First-principles data

- one He atom on free-standing monolayer h-BN with a four-atom hole (one N and its three neighbours) whose 6 rim atoms are replaced by O: r2SCAN+rVV10 ΔZPE at the permeation transition state relative to the gas phase 0.034 eV
- one Ne atom on free-standing graphene with a divacancy whose 4 rim atoms are replaced by O: r2SCAN+rVV10 ΔZPE at the permeation transition state relative to the gas phase 0.054 eV
- one NH3 molecule on free-standing pristine hexagonal bilayer SiO2: r2SCAN+rVV10 ΔZPE at the permeation transition state relative to the gas phase 0.112 eV
- individual H₂S molecule on an unsupported graphene monolayer containing a single-ring six-vacancy cluster with 6 O_C substitutions on its rim: r2SCAN+rVV10 ΔZPE at the permeation transition state relative to the gas phase 0.087 eV